DFT results

| crystal | symmetry | theory | remark | formation energy [eV per atom] |
|---|---|---|---|---|
| MgZn<sub>3</sub>S<sub>4</sub> | C2/m | DFT-HSE06 | - | -0.88 |
| Er<sub>2</sub>ScInO | P4/mmm | DFT-r2SCAN | - | -1.76 |
| NaScS<sub>2</sub> | P-3m1 | PET-OMat-S (machine-learned potential) | - | -1.72 |
| Nb<sub>3</sub>CN<sub>2</sub> | Ima2 | DFT-r2SCAN | - | -1.02 |
| ZrWSeTe<sub>3</sub> | P3m1 | rev-vdW-DF2 | doubtful: it includes the strain energy of another functional's geometry | -0.47 |
| half-Heusler TiIrAs | - | WC | - | -0.83 |
| Sc<sub>2</sub>SiSe | P4/mmm | optB88-vdW | doubtful: it includes the strain energy of another functional's geometry | -1.25 |
| SrGa<sub>2</sub>S<sub>4</sub> (strontium thiogallate) | I422 | DFT-PBEsol | - | -1.19 |